## HfTi$_{2}$PdNi$_{3}$P$_{4}$ (space group Pm)
DFT (r2SCAN) results
E$_{form}$: -1.01 eV per atom

## TiCrSb (space group Pnma)
DFT (r2SCAN) results
remark: doubtful
E$_{form}$: -0.27 eV per atom

## RuPtCu2Al2 (space group Fmm2, #42)
PET-OMat-S (machine-learned potential) results
E$_{form}$: -0.11 eV per atom

## PdPbF$_{6}$ (space group R-3m)
N12 results
E$_{form}$: -1.76 eV per atom